crystal  space group  case  theory  remark  result
Al5 Nb1 W2  #139  -  HSEsol  -  electronic density of states near the Fermi level (within about 0.2 eV) 0.385 states/eV per atom
Mo14 Nb1 Ti1  #65  -1.5% uniaxial strain parallel to [001]  PET-MAD-S 1.6 (machine-learned potential)  -  cell volume per atom 15.8 A^3/atom
As1 Ga3 In3 P5  #156  -  PET-MAD-S 1.6 (machine-learned potential)  -  min. optical phonon freq. at Γ (imag. as negative) 36.85 1/cm
Cl2 Rb1  #139  +3% (110) biaxial strain  DFT-HSE06  -  CBM effective mass 1.51 m_0
CdGeAs2  Ama2  -  WC  -  cell volume per atom 25.4 A^3/atom
Au8 Sn3  #12  -  DFT-PBEsol  -  avg. NN distance at the Au site (12 neighbors) 3.041 Å
Bi1 O5 Rb1 Sr2  #71  -  DFT-HSE06  -  theoretical minimum direct band gap 2.971 eV
WHfS4  Cmm2  -  vdW-DF3-opt1  -  electronic density of states near the Fermi level (within about 0.2 eV) 0.572 states/eV per atom
Fe1 O6 Ru1 Sr1  #162  -  DFT-HSE06  doubtful: the run may have ended in a false, metastable or unconverged electronic or spin state  largest local spin magnetic moment μ_spin 3.049 μ_B
In3Ga4AlAs8  Pm  -1% biaxial strain in the (010) plane  DFT-r2SCAN  -  maximum distance from In to its first-shell neighbors 2.620 Å; strain perpendicular to the (010) plane 0.665 %
O6 Sn1 Sr2 Ti1  #123  -  DFT-PBEsol  -  enthalpy of formation -2.79 eV/atom
MnP-type MoAs  -  -  PBEsol+DMFT  -  maximum PM-phase persistent d-shell moment 0.139 μ_B; largest instantaneous d-shell moment m_inst 1.760 μ_B; mass enhancement m*/m 1.143